Al2 As4 Ba2 Mg1 (space group P-1), Ag(Mg), 1/4 substitution / r2SCAN / lattice constant a: 4.063 Å / lattice constant b: 7.520 Å / lattice constant c: 8.272 Å / mean distance from the doped site to its 4 nearest neighbours: 2.749 Å / change in volume per atom: 0.069 %
Mg1 Sc1 Zr1 (space group P4/nmm) / r2SCAN / lattice constant a: 3.236 Å / lattice constant c: 13.41 Å
Ge3 Ta1 Ti4 (space group C2/c), Al(Ge) (next to 2 Ge and 8 Ti), 1/12 substitution / r2SCAN / lattice constant a: 11.26 Å / lattice constant b: 10.02 Å / lattice constant c: 5.161 Å / mean distance from the doped site to its 10 nearest neighbours: 2.666 Å / change in volume per atom: 0.294 %
Fe1 Hf4 Pt1 (space group P4/mcc) / r2SCAN / lattice constant a: 6.373 Å / lattice constant c: 5.607 Å
L12 TiAl3 (space group Pm-3m), Hf substituting for Ti, 1 in 8 / r2SCAN / lattice constant a: 3.970 Å / mean distance from the doped site to its 12 nearest neighbours: 2.838 Å / change in volume per atom: 1.064 %
Ta2NbMoSe8 (space group P-6m2), V substituting for Nb, 1 in 4 / r2SCAN+D3(BJ) / lattice constant a: 3.410 Å / lattice constant c: 25.91 Å / mean distance from the doped site to its 6 nearest neighbours: 2.538 Å / change in volume per atom: -0.181 %
Co2 Fe2 Mn1 (space group P3m1), Al(Co) (site 4 of 4), dopant: Al, 25% / PBEsol (remark: doubtful) / lattice constant a: 2.485 Å / lattice constant c: 19.66 Å / mean distance from the doped site to its 12 nearest neighbours: 2.503 Å / change in volume per atom: 5.245 %
IrPTe (space group Pca21), S substituting for P, 1 in 8 / r2SCAN / lattice constant a: 6.071 Å / lattice constant b: 6.098 Å / lattice constant c: 6.057 Å / mean distance from the doped site to its 4 nearest neighbours: 2.474 Å / change in volume per atom: 0.090 %
Na2 O6 Te1 Ti1 (space group R3) / r2SCAN / lattice constant a: 5.224 Å / lattice constant c: 15.69 Å
B-Nb2O5 (space group C2/c), Fe substituting for Nb, 1 in 8 / HSE06 / lattice constant a: 12.62 Å / lattice constant b: 4.852 Å / lattice constant c: 5.514 Å / mean distance from the doped site to its 6 nearest neighbours: 1.871 Å / change in volume per atom: -2.912 %
Au1 S2 Ta14 (space group R-3), Te(S), 1/4 substitution / r2SCAN / lattice constant a: 7.485 Å / lattice constant c: 18.54 Å / mean distance from the doped site to its 6 nearest neighbours: 2.669 Å / change in volume per atom: 2.119 %
Ag1 Au4 Pd4, film, in (100) orientation,, ~8 Å thick, indexed on the ordered crystal's axes / PBEsol / lattice constant a: 3.994 Å / lattice constant b: 8.439 Å / mean distance to the nearest neighbour: 2.747 Å / height between the outermost atoms: 6.988 Å
4H-Ge, Cl(Ge) (site 2 of 2), 1/72 substitution / r2SCAN / lattice constant a: 4.007 Å / lattice constant c: 13.25 Å / mean distance from the doped site to its 4 nearest neighbours: 2.761 Å / change in volume per atom: 0.988 %
Au2 Ni7 (space group P-31m), Cu(Ni) (next to 6 Au and 6 Ni), 1/21 substitution / r2SCAN / lattice constant a: 4.535 Å / lattice constant c: 6.243 Å / mean distance from the doped site to its 12 nearest neighbours: 2.633 Å / change in volume per atom: 0.412 %
Ag2 O4 Si1 Zn1 (space group Pc), Ru(Ag) (site 2 of 2), dopant: Ru, 12.5% / r2SCAN / lattice constant a: 5.439 Å / lattice constant b: 5.523 Å / lattice constant c: 8.618 Å / mean distance from the doped site to its 4 nearest neighbours: 2.258 Å / change in volume per atom: -0.687 %
Al1 Mo1 V4 (space group P4/mmm) / r2SCAN / lattice constant a: 3.079 Å / lattice constant c: 8.816 Å
Cu1 Ga1 Rh1 Ta1 (space group F-43m) / r2SCAN / lattice constant a: 6.124 Å
Ga3 Mg3 Zr2 (space group Pmmm), Cd(Mg) (site 1 of 3), 1/12 substitution / r2SCAN / lattice constant a: 4.043 Å / lattice constant b: 4.224 Å / lattice constant c: 8.710 Å / mean distance from the doped site to its 12 nearest neighbours: 2.996 Å / change in volume per atom: -0.059 %
ordered Sn0.5Ge0.5O2 (space group C2/m) / HSE06 / lattice constant a: 14.04 Å / lattice constant b: 3.030 Å / lattice constant c: 10.09 Å / density: 5.391 g/cm³ / mean distance to the nearest neighbour: 1.927 Å / β of the conventional cell: 132.9 °
Ca3 Cu2 Sb4 Zn2 (space group P-3m1), Ga(Zn), 1/6 substitution / r2SCAN / lattice constant a: 4.458 Å / lattice constant c: 15.61 Å / mean distance from the doped site to its 4 nearest neighbours: 2.739 Å / change in volume per atom: 0.474 %
SnGeSi4 (space group P-3m1), Ga substituting for Sn, 1 in 6 / r2SCAN / lattice constant a: 3.965 Å / lattice constant c: 19.75 Å / mean distance from the doped site to its 4 nearest neighbours: 2.406 Å / change in volume per atom: -1.454 %
Y1 Zn9 Zr2 (space group C2/m) / r2SCAN / lattice constant a: 9.098 Å / lattice constant b: 5.250 Å / lattice constant c: 8.836 Å
Hf1 Mo1 Pt4 Si6 (space group Pm) / r2SCAN / lattice constant a: 5.530 Å / lattice constant b: 3.541 Å / lattice constant c: 9.405 Å
ilmenite-type ZnGeO3 (space group R-3), Ir(Zn), 1/8 substitution / r2SCAN / lattice constant a: 4.996 Å / lattice constant c: 13.94 Å / mean distance from the doped site to its 3 nearest neighbours: 2.098 Å / change in volume per atom: 1.861 %
Cs2 F5 O1 V1 (space group I4mm) / r2SCAN / lattice constant a: 6.269 Å / lattice constant c: 9.182 Å / density: 3.936 g/cm³ / mean distance to the nearest neighbour: 2.102 Å / shortest distance between two atoms: 1.627 Å
Al4 As7 Ga3 (space group Imm2), Sn(As) (site 2 of 4), 1/14 substitution / r2SCAN / lattice constant a: 4.001 Å / lattice constant b: 28.36 Å / lattice constant c: 5.747 Å / mean distance from the doped site to its 4 nearest neighbours: 2.618 Å / change in volume per atom: 2.020 %
Al2 Pt5 Y1 (space group Fmmm) / r2SCAN / lattice constant a: 5.789 Å / lattice constant b: 5.791 Å / lattice constant c: 15.08 Å / density: 14.69 g/cm³ / mean distance to the nearest neighbour: 2.654 Å / mean distance from Al to its 12 nearest neighbours: 2.694 Å
Br1 O4 Y3 (space group Cmcm) / HSE06 / lattice constant a: 4.061 Å / lattice constant b: 11.70 Å / lattice constant c: 11.59 Å
ordered In0.25Ga0.25Al0.5P (space group R3m), Se(P) (next to 3 Al and 1 Ga), 1/16 substitution / r2SCAN / lattice constant a: 3.963 Å / lattice constant c: 38.54 Å / mean distance from the doped site to its 4 nearest neighbours: 2.540 Å / change in volume per atom: 0.860 %
As1 Pd1 Y1 (space group Pnma) / r2SCAN / lattice constant a: 7.067 Å / lattice constant b: 4.124 Å / lattice constant c: 7.919 Å / density: 7.779 g/cm³ / mean distance to the nearest neighbour: 2.717 Å / shortest distance between two atoms: 2.619 Å
Cl4 Mn1 Rb2 (space group I4/mmm) / HSE06 / lattice constant a: 5.084 Å / lattice constant c: 16.28 Å [observed: a = 5.05, c = 16.14 Å (K2NiF4 type, single crystal, X-ray diffraction)]
Nb3Rh (space group Pm-3n), Ta substituting for Nb, 1 in 24 / r2SCAN / lattice constant a: 5.148 Å / mean distance from the doped site to its 14 nearest neighbours: 2.988 Å / change in volume per atom: -0.022 %